harmonic transition-state theory on rev-vdW-DF2 gives the reaction Ru(CH2CHCH2)2(cod)* → Ru(CH2CHCH2)(cod)* + CH2CHCH2* on Ru(0001) precovered with 1.9 CH2CHCH2 per nm² (1.59 nm² cell, cod: 1,5-cyclooctadiene) (remark: this method missed its lab check on clean surfaces' barriers; the path may rise further; a lower path may have been missed; any barrier to entering the layer is left out; only an estimate, as no saddle converged; may be too fast, as any rise to the separated fragments isn't counted) a common logarithm of the reaction probability per surface collision from the gas phase at 300 °C, layer blocking not included of 0.0.
harmonic transition-state theory on rev-vdW-DF2 predicts that the reaction Sc(N(CH3)2)3* → Sc(N(CH3)2)2* + N(CH3)2* on Al/Sc-terminated Al3Sc(111) precovered with 10.3 H per nm² (periodic surface cell of 2.03 square nanometres) (remark: this method missed its lab check on clean surfaces' barriers; may be too fast, as any rise to the separated fragments isn't counted) has a common logarithm of the reaction probability per surface collision from the gas phase at 300 °C, layer blocking not included of 0.0.
harmonic transition-state theory on rev-vdW-DF2 predicts that the decomposition of SiCl4* to SiCl3* + Cl* over silicon-terminated TaSi2(10-12) with preadsorbed iodine (6.5 atoms/nm²) (periodic surface cell of 1.53 square nanometres) (remark: this method missed its lab check on clean surfaces' barriers; the barrier may be too high, as the path starts above the reactants' lowest state; the surface itself rearranges; the layer rearranges into a higher form than its reference, and a lower one may exist; the search may have missed a lower arrangement of the layer; DFT didn't follow the whole path; may be too fast, as any rise to the separated fragments isn't counted) has a common logarithm of the reaction probability per surface collision from the gas phase at 300 °C, layer blocking not included of -26.4.
harmonic transition-state theory on optB88-vdW//rev-vdW-DF2 gives the reaction SiH3CH3* → CH3* + SiH3* on Si-terminated Mo3Si(110) precovered with 7.4 CH3 per nm² (periodic surface cell of 1.35 square nanometres) (remark: the same calculation in rev-vdW-DF2 missed its lab check on clean surfaces' barriers; the layer has a lower arrangement that the search missed; the layer rearranges into a higher form than its reference, and a lower one may exist) a common logarithm of the reaction probability per surface collision from the gas phase at 300 °C, layer blocking not included of -11.7.
harmonic transition-state theory on optB88-vdW//rev-vdW-DF2 gives AlH(CH3)2* → AlH(CH3)* + CH3* on Br-precovered, Al-terminated Al3Ti(110) (8.6 Br/nm²) (periodic surface cell of 1.4 square nanometres) (remark: the same calculation in rev-vdW-DF2 missed its lab check on clean surfaces' barriers; the layer has a lower arrangement that the search missed; the barrier may be far too high, as the path may not begin at the reactant's lowest pose; the surface itself rearranges; counts from the reactant's rearranged layer; may include a further rebuilding of the surface; only an estimate, as no saddle converged) a common logarithm of the reaction probability per surface collision from the gas phase at 300 °C, layer blocking not included of -11.5.
harmonic transition-state theory on optB88-vdW//rev-vdW-DF2 predicts that HCHO(ads) → HCO(ads) + H(ads) on Rh(111) at a CH2CHCH2 precoverage of 3.0 nm⁻² (periodic surface cell of 1.01 square nanometres) (remark: the same calculation in rev-vdW-DF2 missed its lab check on clean surfaces' barriers; any barrier to entering the layer is left out) has a common logarithm of the reaction probability per surface collision from the gas phase at 300 °C, layer blocking not included of 0.0.
harmonic transition-state theory on r²SCAN+rVV10//rev-vdW-DF2 gives MoO2I2* → MoOI2* + O* on Mo(321) precovered with 5.4 I/nm² (periodic surface cell of 1.11 square nanometres) (remark: the same calculation in rev-vdW-DF2 missed its lab check on clean surfaces' barriers; the barrier may be far too high, as the path may not begin at the reactant's lowest pose; may be too fast, as any rise to the separated fragments isn't counted) a common logarithm of the reaction probability per surface collision from the gas phase at 300 °C, layer blocking not included of 0.0.
harmonic transition-state theory on RPBE//rev-vdW-DF2 gives Ta(CH3)3Cl2(ads) → Ta(CH2)(CH3)2Cl2(ads) + H(ads) on Al-terminated Al3Ta(110) at an H precoverage of 17.2 nm⁻² (periodic surface cell of 1.4 square nanometres) (remark: the surface itself rearranges; the layer rearranges into a higher form than its reference, and a lower one may exist; the search may have missed a lower arrangement of the layer; may include a further rebuilding of the surface; a lower path may have been missed; may be too fast, as any rise to the separated fragments isn't counted) a common logarithm of the reaction probability per surface collision from the gas phase at 300 °C, layer blocking not included of -26.2.
harmonic transition-state theory on r²SCAN+rVV10//rev-vdW-DF2 gives the dissociation of adsorbed IrCl(CO)3 to adsorbed IrCl(CO)2 and CO on the Ir(111) surface with NH preadsorbed at a coverage of 5.8 nm⁻² (periodic surface cell of 1.03 square nanometres) (remark: the same calculation in rev-vdW-DF2 missed its lab check on clean surfaces' barriers; the layer rearranges into a higher form than its reference, and a lower one may exist; may be too fast, as any rise to the separated fragments isn't counted) a common logarithm of the reaction probability per surface collision from the gas phase at 300 °C, layer blocking not included of 0.0.
harmonic transition-state theory on RPBE//rev-vdW-DF2 predicts that the reaction Pt(CH3)3(Cp)* → Pt(CH3)3* + (Cp)* on Si-terminated PtSi(011) (axes b < a < c) precovered with 5.7 Cl per nm² (periodic surface cell of 1.58 square nanometres) (remark: the surface itself rearranges; the layer rearranges into a higher form than its reference, and a lower one may exist; DFT didn't follow the whole path; may be too fast, as any rise to the separated fragments isn't counted) has a common logarithm of the reaction probability per surface collision from the gas phase at 300 °C, layer blocking not included of -26.3.
harmonic transition-state theory on rev-vdW-DF2 predicts that the reaction Si2H6* → 2 SiH3* on Si-terminated IrSi(011) (axes b < a < c) precovered with 5.1 F per nm² (periodic surface cell of 1.57 square nanometres) (remark: this method missed its lab check on clean surfaces' barriers; any barrier to entering the layer is left out; only an estimate, as no saddle converged; further bonds break past the saddle) has a common logarithm of the reaction probability per surface collision from the gas phase at 300 °C, layer blocking not included of -2.7.
harmonic transition-state theory on optB88-vdW//rev-vdW-DF2 gives the splitting of surface-bound Si3H8 into adsorbed SiH3SiH2SiH2 and one hydrogen adatom on the silicon-terminated (112) face of tetragonal MoSi2 precovered with 14.5 fluorine atoms per square nanometer (periodic surface cell of 1.24 square nanometres) (remark: the same calculation in rev-vdW-DF2 missed its lab check on clean surfaces' barriers; the layer has a lower arrangement that the search missed; the barrier may be far too high, as the path may not begin at the reactant's lowest pose; the surface itself rearranges; counts from the reactant's rearranged layer; the top may be too high, as its layer is in a higher form than the reactant's; may include a further rebuilding of the surface) a common logarithm of the reaction probability per surface collision from the gas phase at 300 °C, layer blocking not included of -14.0.
harmonic transition-state theory on RPBE//rev-vdW-DF2 gives the reaction NiCp(NO)* → Ni(cyclo[CCHCHCHCH])(NO)* + H* on Si-terminated NiSi2(111) precovered with 5.2 I per nm² (periodic surface cell of 1.15 square nanometres) (remark: may be too fast, as any rise to the separated fragments isn't counted) a common logarithm of the reaction probability per surface collision from the gas phase at 300 °C, layer blocking not included of -25.6.
harmonic transition-state theory on rev-vdW-DF2 gives the reaction Si2H6* → 2 SiH3* on Si-terminated tetragonal WSi2(112) precovered with 9.6 CO per nm² (1.24 nm² cell) (remark: this method missed its lab check on clean surfaces' barriers; the layer has a lower arrangement that the search missed; the saddle has no imaginary mode on a rigid slab; the surface itself rearranges; counts from the reactant's rearranged layer; the top may be too high, as its layer is in a higher form than the reactant's; the search may have missed a lower arrangement of the layer; may include a further rebuilding of the surface; the layer is metastable; DFT didn't follow the whole path) a common logarithm of the reaction probability per surface collision from the gas phase at 300 °C, layer blocking not included of -18.4.
harmonic transition-state theory on r²SCAN+rVV10//rev-vdW-DF2 gives the reaction Rh(CH2CHCH2)(CO)2* → Rh(CH2CHCH)(CO)2* + H* on Si-terminated MnP-type RhSi(011) (axes b < a < c) precovered with 20.2 Rh per nm² (1.58 nm² cell) (remark: the same calculation in rev-vdW-DF2 missed its lab check on clean surfaces' barriers; the barrier may be too high, as the path starts above the reactants' lowest state; may be too fast, as any rise to the separated fragments isn't counted) a log10 of the reactive sticking coefficient at 300 °C of 0.0.
harmonic transition-state theory on r²SCAN+rVV10//rev-vdW-DF2 gives the reaction AlI3* → AlI2* + I* on Al/Ir-terminated IrAl(110) precovered with 3.9 Al per nm² (1.02 nm² cell) (remark: the same calculation in rev-vdW-DF2 missed its lab check on clean surfaces' barriers; may be too fast, as any rise to the separated fragments isn't counted) a log10 of the reactive sticking coefficient at 300 °C of 0.0.
harmonic transition-state theory on rev-vdW-DF2 gives the elementary step AlI3* → AlI2* + I* on NiAl(110) (Al/Ni termination, CO precoverage 8.5 nm⁻²) (periodic surface cell of 0.94 square nanometres) (remark: this method missed its lab check on clean surfaces' barriers; any barrier to entering the layer is left out; may be too fast, as any rise to the separated fragments isn't counted) a common logarithm of the reaction probability per surface collision from the gas phase at 300 °C, layer blocking not included of -7.4.
harmonic transition-state theory on rev-vdW-DF2 predicts that the reaction Si2H6* → 2 SiH3* on Ni/Si-terminated NiSi(010) (axes b < a < c) (remark: this method missed its lab check on barriers) has a log10 of the reactive sticking coefficient at 300 °C of 0.0.
harmonic transition-state theory on RPBE//rev-vdW-DF2 predicts that the reaction Co(tmeda)Cl2* → Co(tmeda)Cl* + Cl* on Si-terminated CoSi2(111) precovered with 8.1 Cl per nm² (1.49 nm² cell, tmeda: tetramethylethylenediamine) (remark: the barrier may be far too high, as the path may not begin at the reactant's lowest pose; the surface itself rearranges; only an estimate, as no saddle converged; may be too fast, as any rise to the separated fragments isn't counted) has a common logarithm of the reaction probability per surface collision from the gas phase at 300 °C, layer blocking not included of -26.7.
harmonic transition-state theory on RPBE//rev-vdW-DF2 gives the reaction Al(CH3)2Cl* → Al(CH3)Cl* + CH3* on Al-terminated θ-CuAl2(001) precovered with 3.8 (Cp) per nm² (periodic surface cell of 1.83 square nanometres) (remark: the barrier may be far too high, as the path may not begin at the reactant's lowest pose; the layer rearranges into a higher form than its reference, and a lower one may exist; the search may have missed a lower arrangement of the layer; may be too fast, as any rise to the separated fragments isn't counted) a common logarithm of the reaction probability per surface collision from the gas phase at 300 °C, layer blocking not included of -27.2.
harmonic transition-state theory on RPBE//rev-vdW-DF2 predicts that the elementary step SiHCl3* → SiCl3* + H* on RuSi(110) (CsCl structure, Ru/Si termination) precovered with 14.4 Si nm⁻² (periodic surface cell of 0.97 square nanometres) has a log10 of the reactive sticking coefficient at 300 °C of -14.6.
harmonic transition-state theory on optB88-vdW//rev-vdW-DF2 gives the reaction AlH3(N(CH3)3)* → AlH2(N(CH3)3)* + H* on Al-terminated RuAl(100) precovered with 5.6 Cl per nm² (periodic surface cell of 1.07 square nanometres) (remark: the same calculation in rev-vdW-DF2 missed its lab check on clean surfaces' barriers; the search may have missed a lower arrangement of the layer; any barrier to entering the layer is left out; may be too fast, as any rise to the separated fragments isn't counted) a common logarithm of the reaction probability per surface collision from the gas phase at 300 °C, layer blocking not included of 0.0.
harmonic transition-state theory on RPBE//rev-vdW-DF2 gives the surface reaction SiH3Cl_ads → SiH2Cl_ads + H_ads on Ti5Si3(0001), Si/Ti termination (remark: the saddle has no imaginary mode on a rigid slab; the program warned about an electronic state; the barrier may be too low, as DFT didn't follow the whole path; it probably has a faster way to split) a log10 of the reactive sticking coefficient at 300 °C of 0.0.
harmonic transition-state theory on rev-vdW-DF2 gives SiH3N(CH3)2(a) → N(CH3)2(a) + SiH3(a) on Si-terminated NbSi2(10-12) with 3.9 adsorbed CH3O per nm² (periodic surface cell of 1.53 square nanometres) (remark: this method missed its lab check on clean surfaces' barriers; only an estimate, as no saddle converged; may be too fast, as any rise to the separated fragments isn't counted; further bonds break past the saddle) a common logarithm of the reaction probability per surface collision from the gas phase at 300 °C, layer blocking not included of 0.0.